With HSE06+D3(BJ), we obtain for As2 Ge1 Se2 Sn1 (Pnna) (remark: doubtful: it includes the strain energy of another functional's geometry) an energy of mixing from GeAsSe and SnAsSe in the Pnna structure of 4.643 meV/atom.